{"compound": "CaPtN", "space_group": "P42/mmc", "method": "DFT (r2SCAN)", "calculated band gap with spin-orbit coupling [eV]": 0.00}
{"compound": "CrNi2Pt8", "space_group": "C2/m", "method": "DFT (r2SCAN)", "calculated band gap with spin-orbit coupling [eV]": 0.00}
{"compound": "Y2Ni3PtSi4", "space_group": "P-4m2", "method": "DFT (r2SCAN)", "calculated band gap with spin-orbit coupling [eV]": 0.00}
{"compound": "SrMg2Au2Ge2", "space_group": "R-3m", "method": "DFT (r2SCAN)", "calculated band gap with spin-orbit coupling [eV]": 0.00}
{"compound": "Bi2Sn2Te5", "space_group": "P-3m1", "method": "hybrid DFT (HSE06)", "calculated band gap with spin-orbit coupling [eV]": 0.00}
{"compound": "SrCa3Mg4Si8O24", "space_group": "P2", "method": "hybrid DFT (HSE06)", "calculated band gap with spin-orbit coupling [eV]": 6.96}
{"compound": "PuSe2", "space_group": "P4/nmm", "method": "DFT (r2SCAN)", "calculated band gap with spin-orbit coupling [eV]": 0.00}
{"compound": "Ir2HfIn", "space_group": "I4/mmm", "method": "DFT (r2SCAN)", "calculated band gap with spin-orbit coupling [eV]": 0.00}
{"compound": "V2Fe3Pt4", "space_group": "C2/m", "method": "DFT (r2SCAN)", "calculated band gap with spin-orbit coupling [eV]": 0.00}
{"compound": "NiRu2Ir3", "space_group": "C2/m", "method": "DFT (r2SCAN)", "calculated band gap with spin-orbit coupling [eV]": 0.00}
{"compound": "TaNb2Sb", "space_group": "Ama2", "method": "DFT (r2SCAN)", "calculated band gap with spin-orbit coupling [eV]": 0.00}
{"compound": "HfNi2Si2", "space_group": "I4/mmm", "method": "DFT (r2SCAN)", "calculated band gap with spin-orbit coupling [eV]": 0.00}
{"compound": "K3Ce2HfSe6", "space_group": "C2/m", "method": "r²SCAN+rVV10", "calculated band gap with spin-orbit coupling [eV]": 0.00}
{"compound": "YIrGa", "space_group": "Pnma", "method": "DFT (r2SCAN)", "calculated band gap with spin-orbit coupling [eV]": 0.00}
{"compound": "Mg3PtAu2Ga3", "space_group": "P-62m", "method": "DFT (r2SCAN)", "calculated band gap with spin-orbit coupling [eV]": 0.00}
{"compound": "Ca2Au7Zn", "space_group": "P-4m2", "method": "DFT (r2SCAN)", "calculated band gap with spin-orbit coupling [eV]": 0.00}